DFT results

Q: What does r2SCAN+rVV10 give for a surface Zr atom (bonded to 6 O; 1.3 Å below the adsorbate-free surface's top heavy atom) beside the adsorbed product of the step O-H* + (O)2Zr(C5H5)(NMe2)* → (O)3Zr(C5H5)* + HNMe2 (earlier: ZrCp(NMe2)3 binds at O-H and loses NMe2 as HNMe2, then the grafted group loses NMe2 as HNMe2 to another O-H) on hydroxylated (-111) surface of monoclinic ZrO₂ with 4.5 bridging OH groups per nm² (adsorbed at an areal density of 0.75/nm²) (remark: the product may have lower forms)?
A: The minimum Zr–O bond length is 1.97 Å and the longest Zr–O bond length is 2.32 Å.